{"formula": "Rh2Pt7B", "sg": "P-6m2", "xc": "r²SCAN", "crystallographic density Dx [g/cm3]": 18.55, "decomposition energy (negative if stable) [meV per atom]": 17, "cohesive energy [eV per atom]": 5.77, "DOS at the Fermi level [per eV per atom]": 1.49}
{"formula": "cubic CoOsAl2", "sg": "Fm-3m", "xc": "r²SCAN", "crystallographic density Dx [g/cm3]": 10.05, "decomposition energy (negative if stable) [meV per atom]": 6, "cohesive energy [eV per atom]": 5.51, "DOS at the Fermi level [per eV per atom]": 0.35}
{"formula": "PSCl3", "sg": "R3m", "xc": "r2SCAN+D4", "crystallographic density Dx [g/cm3]": 1.91, "decomposition energy (negative if stable) [meV per atom]": 6}
{"formula": "MnAl2O4 spinel", "sg": "Fd-3m", "xc": "r2SCAN+U", "crystallographic density Dx [g/cm3]": 4.15, "measured": "density = 4.077 g/cm³ (spinel, calculated from cell)"}
{"formula": "EuGe", "sg": "P21/c", "xc": "GGA-PBE", "crystallographic density Dx [g/cm3]": 7.16, "decomposition energy (negative if stable) [meV per atom]": 94, "cohesive energy [eV per atom]": 3.48, "DOS at the Fermi level [per eV per atom]": 0.58}
{"formula": "orthorhombic LiLa4NiO8", "sg": "Cmmm", "xc": "r2SCAN+U", "crystallographic density Dx [g/cm3]": 6.85, "decomposition energy (negative if stable) [meV per atom]": -38}
{"formula": "monoclinic Tl4WO5", "sg": "P2_1", "xc": "r²SCAN", "crystallographic density Dx [g/cm3]": 7.24, "decomposition energy (negative if stable) [meV per atom]": 33}
{"formula": "Fe4BeSi4", "sg": "I4mm", "xc": "r²SCAN", "crystallographic density Dx [g/cm3]": 6.41, "decomposition energy (negative if stable) [meV per atom]": 17, "cohesive energy [eV per atom]": 4.83, "DOS at the Fermi level [per eV per atom]": 0.14}
{"formula": "BaBeSi2O6", "sg": "P21", "xc": "r²SCAN", "crystallographic density Dx [g/cm3]": 4.08, "decomposition energy (negative if stable) [meV per atom]": 24}
{"formula": "tetragonal La3Cr2N6", "sg": "I4/mmm", "xc": "r²SCAN", "crystallographic density Dx [g/cm3]": 6.77, "decomposition energy (negative if stable) [meV per atom]": 111, "cohesive energy [eV per atom]": 5.51, "DOS at the Fermi level [per eV per atom]": 0.37}
{"formula": "tetragonal Fe2TaTe4", "sg": "P-42m", "xc": "r²SCAN", "crystallographic density Dx [g/cm3]": 6.02, "decomposition energy (negative if stable) [meV per atom]": 80, "cohesive energy [eV per atom]": 3.96, "DOS at the Fermi level [per eV per atom]": 0.60}
{"formula": "trigonal NiThI", "sg": "P-3m1", "xc": "r2SCAN+rVV10", "crystallographic density Dx [g/cm3]": 8.17, "decomposition energy (negative if stable) [meV per atom]": 11, "cohesive energy [eV per atom]": 5.13, "DOS at the Fermi level [per eV per atom]": 0.69}